Simulation summary

Task: estimate the LAK on r²SCAN geometries result for a Zn atom (bonded to 4 O; 3.64 Å from the defect) at an O vacancy (charge 0; the missing O was bonded to 1 In, 1 Ga and 1 Zn; nearest metals In at 1.7 Å, Zn at 2.0 Å, Ga at 2.1 Å, Zn at 2.8 Å and Ga at 3.1 Å) in a-InGaZnO4 cooled at a rate of 3 × 10¹² K/s (remark: such values missed their lab check; a learned potential made the glass; it may ionize in a larger cell; the sign means little, as η is near 1).
Answer: electric quadrupole interaction constant C_Q(⁶⁷Zn) -23.8 MHz

Task: estimate the HSE06 on r²SCAN geometries result for a Zn atom (bonded to 4 O; 3.49 Å from the defect) at an O vacancy holding two H (charge +2; as one H on metal and a hydroxyl; the missing O was bonded to 1 In, 1 Ga and 2 Zn; nearest metals Zn at 1.8 Å, Zn at 2.0 Å, Ga at 2.2 Å, In at 2.9 Å and Zn at 3.3 Å) in amorphous 2:1:2 indium-gallium-zinc oxide (remark: such values missed their lab check; a learned potential made the glass; the sign means little, as η is near 1).
Answer: electric quadrupole interaction constant C_Q(⁶⁷Zn) -28.6 MHz